Simulation summary

At the HSE06 on r2SCAN geometries level, a Ga atom (bonded to 4 O; 3.94 Å from the defect) at an O vacancy holding one H (charge -1; as H on metal; the missing O was bonded to 1 In, 1 Ga and 1 Zn; nearest metals Ga at 1.8 Å, Zn at 2.1 Å, In at 2.6 Å, Zn at 3.0 Å and Ga at 3.2 Å) in amorphous In-Ga-Zn oxide (In:Ga:Zn = 1:2:1) (remark: such values missed their lab check; a learned potential made the glass; it may ionize in a larger cell; metals trap two of the electrons, and in HSE06 such forms are almost never as stable as charge +1) shows a quadrupole coupling C_Q of ⁷¹Ga of 20.1 MHz.
At the r2SCAN+rVV10 level, the etch step (*Ge)2(*SiH)Ge• + C2F6(g) → (*Ge)2(*SiH)GeF + CF3(CF2)(g) (the dangling bond taking F from C2F6) on Si₀.₅Ge₀.₅(100)-2×1 with one H saturating the dangling bond of each dimer atom (supercell cross-section 1.22 nm²) (remark: one random arrangement of the alloy) shows a change in the cell's outward dipole (at the transition state, from the surface before the step) of 0.00 e Å, a Hirshfeld charge of the reacting Ge atom (at the transition state) of 0.10 e, a Hirshfeld charge of the reacting F atom (at the transition state) of -0.19 e, a Hirshfeld charge of the reacting C atom (at the transition state) of 0.22 e and a change in the cell's outward dipole (after the step, with any gaseous product gone, from the surface before the step) of -0.21 e Å.
At the HSE06 level, a complex of a missing Sn atom and a Ta dopant on a Sn site in rutile stannic oxide (space group P4₂/mnm, no. 136) (charge -2, spin 1/2, about C1 symmetry, nucleus: Sn with 6 O at 2.02 to 2.08 Å, 2.07 Å from the atom with the most spin) shows a net spin on the atom (in its Voronoi cell) of -0.007 electrons, a net s spin on the atom (in its PAW sphere) of -0.006 electrons, a net p spin on the atom (in its PAW sphere) of -0.008 electrons and a net f spin on the atom (in its PAW sphere) of 0.003 electrons.
At the DD-r2SCAN level, an Ir substitutional in germanium (most stable geometry for each charge state) shows a transition level above valence band (+1/0) of 0.33 eV, a pressure coefficient of the transition level's height above the valence band (+1/0) of -1 meV/GPa and a pressure coefficient of the transition level's depth below the conduction band (+1/0) of 49 meV/GPa.
At the DD-PBE0 on HSE06 geometries level, Ga on In's site next to Mg on In's site in bixbyite In2O3 (space group Ia-3) (charge 0, spin 1/2, on the In site with 6 O at a mean 2.18 Å and the In site with 6 O at a mean 2.19 Å, about C1 symmetry, nucleus: In with 6 O at 2.18 to 2.20 Å, 3.78 Å from the atom with the most spin) (remark: a lower, rearranged state exists) shows a quadrupole coupling eQVzz/h of ¹¹⁵In of 151 MHz and a net spin on the atom (in its Voronoi cell) of -0.002 electrons.
According to transition-state theory on rev-vdW-DF2//r2SCAN+rVV10, the reaction H* + H* → H2(g) (recombinative desorption) at two bonded surface atoms (In-H and Sb-H) on otherwise clean InSb(110) (1.80 nm² cell) (remark: r2SCAN+rVV10 missed its lab check on barriers) has a log10 of the rate constant of crossing the barrier in s⁻¹ (300 °C) of 4.6, a log10 of the rate constant of crossing the barrier in s⁻¹ (400 °C) of 5.8 and a log10 of the rate constant of crossing the barrier in s⁻¹ (500 °C) of 6.8.
At the HSE06 on r2SCAN geometries level, an extra Rh atom in amorphous Nb2O5 (Fermi level at mid-gap) (remark: not checked against measurements; a learned potential made the glass) shows a most stable charge state of 3 e.
According to TASK, Si interstitial near the SiO₂/Si₃N₄ interface (2.3 Å deep in a-Si₃N₄ from interface 1, 2 N bonded in charge state +2, 1 N + 3 Si bonded in charge state -2) (remark: one site in one model; its rebonding leaves an atom further out short of a bond; not converged with the cell's size; the same calculation in HSE06 missed its lab check) has an effective correlation energy U (charge +1) of 1.80 eV.
According to r2SCAN, a Zn atom (bonded to 4 O; 3.94 Å from the defect) at interstitial H (charge -1; as a hydroxyl; nearest metals In at 2.4 Å, In at 2.7 Å, In at 2.8 Å, Ga at 2.9 Å and In at 3.4 Å) in non-crystalline In–Ga–Zn oxide with [In]:[Ga]:[Zn] = 10:1:1 (remark: such values missed their lab check; a learned potential made the glass; the structure isn't a minimum in HSE06; it may ionize in a larger cell; metals trap two of the electrons, and in HSE06 such forms are almost never as stable as charge +1; includes a lasting rearrangement of the glass) has a quadrupole coupling C_Q of ⁶⁷Zn of 28.3 MHz and a field-gradient asymmetry η of 0.23.
According to r2SCAN with semicore states, an O atom (bonded to 4 In at 2.04 to 2.31 Å) in amorphous InZnO_x (In/Zn = 2/1) (quenched, defect-free, sample ID 5) (remark: such values missed their lab check; a learned potential made the glass) has a quadrupole coupling C_Q of ¹⁷O of -2.06 MHz.
At the RPBE//rev-vdW-DF2 level, HI* → H* + I* bond scission on Si-terminated CoSi₂ (111) pre-covered with 7.2 I nm⁻² (cell cross-section 1.12 nm^2) (remark: the reactant is unbound in this method, so this means little) shows an activation barrier from the adsorbed reactant of 0.25 eV.
According to r2SCAN ΔSCF, a complex of a missing Cd atom and a F dopant on a Te site in cadmium telluride (charge +1, atom: Te with 1 Te at 2.81 Å and 2 Cd at 2.87 to 2.91 Å, 2.2 Å from the defect) (remark: such values missed their lab check, which had only other elements; less sure, as charge may have moved towards the hole) has a core-level Te 3d binding-energy shift (relative to the perfect crystal) of 0.69 eV and a final-state (screening) part of the Te 3d shift (relative to the perfect crystal) of -0.08 eV.